{"formula": "Y4PdZn2Al", "case": "(10-10)-oriented film, slab thickness ca. 7 Å, Miller indices {211} in the underlying cubic lattice, Ga substitution at the outermost Al positions", "xc": "DFT-HSE06", "density of states N(E) averaged over approximately E_F ± 0.2 eV [states/eV per atom]": 0.658}
{"formula": "BaPdCuSb2", "sg": "P4/nmm", "xc": "DFT-r2SCAN", "remark": "doubtful", "density of states N(E) averaged over approximately E_F ± 0.2 eV [states/eV per atom]": 0.353}
{"formula": "BaIr8P4(110) slab", "sg": "I4/m", "case": "22.0 Å thick layer", "xc": "r²SCAN+SOC", "density of states N(E) averaged over approximately E_F ± 0.2 eV [states/eV per atom]": 0.370}
{"formula": "Ti3GaO(110) slab", "sg": "Cmcm", "case": "8.9 Å thick layer", "xc": "DFT-r2SCAN", "density of states N(E) averaged over approximately E_F ± 0.2 eV [states/eV per atom]": 0.913}
{"formula": "Hf4C2AsSe(11-20) slab", "sg": "P-6m2", "case": "5.1 Å thick layer", "xc": "DFT-r2SCAN", "density of states N(E) averaged over approximately E_F ± 0.2 eV [states/eV per atom]": 0.568}
{"formula": "NiIn3", "sg": "P42/mnm", "case": "(100) surface, 10.1 Å film", "xc": "vdW-DF-cx", "density of states N(E) averaged over approximately E_F ± 0.2 eV [states/eV per atom]": 0.553}
{"formula": "Ca3Co4Ga2", "sg": "C2/m", "xc": "DFT-r2SCAN", "density of states N(E) averaged over approximately E_F ± 0.2 eV [states/eV per atom]": 0.397, "spin polarization P close to the Fermi level [%]": 11.57, "largest atomic spin magnetic moment [μ_B]": 1.411}
{"formula": "TiMnGaC(10-10) slab", "sg": "P63mc", "case": "12.8 Å thick layer", "xc": "DFT-r2SCAN", "density of states N(E) averaged over approximately E_F ± 0.2 eV [states/eV per atom]": 0.524, "spin polarization P close to the Fermi level [%]": 26.70, "largest atomic spin magnetic moment [μ_B]": 3.333}
{"formula": "Ba2AuN2(010) slab", "sg": "C2/c", "case": "8.5 Å thick layer", "xc": "vdW-DF3-opt1", "density of states N(E) averaged over approximately E_F ± 0.2 eV [states/eV per atom]": 0.597}
{"formula": "Ta8Zn(110) slab", "sg": "I4/mmm", "case": "13.6 Å thick layer", "xc": "DFT-r2SCAN", "density of states N(E) averaged over approximately E_F ± 0.2 eV [states/eV per atom]": 0.935}
{"formula": "HfCoAs", "sg": "Pnma", "case": "(001) surface, 10.7 Å film", "xc": "DFT-r2SCAN", "density of states N(E) averaged over approximately E_F ± 0.2 eV [states/eV per atom]": 0.561}
{"formula": "TiTaMo2", "sg": "P4mm", "xc": "DFT-r2SCAN", "density of states N(E) averaged over approximately E_F ± 0.2 eV [states/eV per atom]": 1.021, "mean magnitude of the group velocity on the Fermi surface [10⁵ m/s]": 4.363}
{"formula": "Zr4N3", "sg": "I4/mmm", "xc": "DFT-r2SCAN", "density of states N(E) averaged over approximately E_F ± 0.2 eV [states/eV per atom]": 0.469}
{"formula": "TiNbMoZn", "sg": "P4mm", "case": "(110) surface, 9.2 Å film", "xc": "DFT-r2SCAN", "density of states N(E) averaged over approximately E_F ± 0.2 eV [states/eV per atom]": 0.858}
{"formula": "Au5Ag", "case": "(10-10) film, about 9 Å thick ({11-20} on the underlying hexagonal axes), with Cu for the outermost Au", "xc": "rev-vdW-DF2", "remark": "doubtful", "density of states N(E) averaged over approximately E_F ± 0.2 eV [states/eV per atom]": 0.254}
{"formula": "Mg2NiGa3(010) slab", "sg": "Cmcm", "case": "4.2 Å thick layer", "xc": "DFT (LDA)", "remark": "doubtful", "density of states N(E) averaged over approximately E_F ± 0.2 eV [states/eV per atom]": 0.546}
{"formula": "TiPt8(100) slab", "sg": "I4/mmm", "case": "4.1 Å thick layer", "xc": "DFT-PBEsol", "density of states N(E) averaged over approximately E_F ± 0.2 eV [states/eV per atom]": 1.922}
{"formula": "TaPd6Cu5", "case": "(010)-oriented film, ~12 Å thick ({110} of the parent tetragonal lattice), outermost Cu replaced by Ni", "xc": "HISS", "density of states N(E) averaged over approximately E_F ± 0.2 eV [states/eV per atom]": 0.220, "spin polarization P close to the Fermi level [%]": -1.33, "largest atomic spin magnetic moment [μ_B]": 1.010}
{"formula": "Hf6C3N2O(100) slab", "sg": "C2/m", "case": "13.7 Å thick layer", "xc": "DFT-r2SCAN", "density of states N(E) averaged over approximately E_F ± 0.2 eV [states/eV per atom]": 0.223}
{"formula": "ScGaAl", "case": "(001)-oriented film, ~8 Å thick, indexed on the ordered crystal's axes", "xc": "DFT (LDA)", "density of states N(E) averaged over approximately E_F ± 0.2 eV [states/eV per atom]": 0.635}
{"formula": "Mn2CoAl2B2(100) slab", "sg": "Cmmm", "case": "7.1 Å thick layer", "xc": "r²SCAN+rVV10", "density of states N(E) averaged over approximately E_F ± 0.2 eV [states/eV per atom]": 0.473, "spin polarization P close to the Fermi level [%]": -11.42, "largest atomic spin magnetic moment [μ_B]": 3.322}
{"formula": "Ta3Mo(001) slab", "sg": "Imma", "case": "9.2 Å thick layer", "xc": "BEEF-vdW", "remark": "doubtful", "density of states N(E) averaged over approximately E_F ± 0.2 eV [states/eV per atom]": 1.168}
{"formula": "Zr2TiN(11-20) slab", "sg": "P63/mmc", "case": "7.9 Å thick layer", "xc": "DFT-r2SCAN", "density of states N(E) averaged over approximately E_F ± 0.2 eV [states/eV per atom]": 0.880}
{"formula": "BaFe2Si2", "sg": "I4/mmm", "xc": "DFT-HSE06", "density of states N(E) averaged over approximately E_F ± 0.2 eV [states/eV per atom]": 0.418}
{"formula": "RuIr(110) slab", "sg": "I41/amd", "case": "5.4 Å thick layer", "xc": "DFT (LDA)", "density of states N(E) averaged over approximately E_F ± 0.2 eV [states/eV per atom]": 1.230}
{"formula": "YCo2In", "sg": "Pmma", "xc": "DFT-HSE06", "density of states N(E) averaged over approximately E_F ± 0.2 eV [states/eV per atom]": 0.275, "spin polarization P close to the Fermi level [%]": 25.01, "largest atomic spin magnetic moment [μ_B]": 2.132}
{"formula": "Y5Cu4Ga(110) slab", "sg": "P4/mmm", "case": "9.7 Å thick layer", "xc": "DFT (LDA)", "density of states N(E) averaged over approximately E_F ± 0.2 eV [states/eV per atom]": 0.844}
{"formula": "Sc5Sb4Te(001) slab", "sg": "I4/m", "case": "8.7 Å thick layer", "xc": "DFT-r2SCAN", "density of states N(E) averaged over approximately E_F ± 0.2 eV [states/eV per atom]": 0.298}
{"formula": "WRhPt", "sg": "Imm2", "xc": "vdW-DF3-opt1", "density of states N(E) averaged over approximately E_F ± 0.2 eV [states/eV per atom]": 0.593, "mean magnitude of the group velocity on the Fermi surface [10⁵ m/s]": 5.753}
{"formula": "CaLa4Zn5", "sg": "P4/mmm", "xc": "DFT-PBEsol", "density of states N(E) averaged over approximately E_F ± 0.2 eV [states/eV per atom]": 0.877, "G_Hill [GPa]": 26.41, "Hill-averaged Young's modulus [GPa]": 66.81, "second-order elastic constant C11 [GPa]": 67.17, "second-order elastic constant C12 [GPa]": 38.95, "second-order elastic constant C13 [GPa]": 35.29}
{"formula": "Mg4Pt3(0001) slab", "sg": "R-3m", "case": "7.1 Å thick layer", "xc": "GAM", "remark": "doubtful", "density of states N(E) averaged over approximately E_F ± 0.2 eV [states/eV per atom]": 0.388}
{"formula": "Co6Al5Ge(010) slab", "sg": "Cmmm", "case": "18.0 Å thick layer", "xc": "DFT-PBEsol", "density of states N(E) averaged over approximately E_F ± 0.2 eV [states/eV per atom]": 0.599, "largest atomic spin magnetic moment [μ_B]": 0.000, "spin polarization P close to the Fermi level [%]": 3.17}